DFT results

r2SCAN+rVV10 gives the GaInS3 (10-10) surface (space group P31c, No. 159) a surface energy γ of 0.64 J/m^2.

r²SCAN gives the AlNi2Si (10-11) surface (space group P63/mmc, No. 194) (NSP calculation) a surface energy γ of 2.05 J/m^2.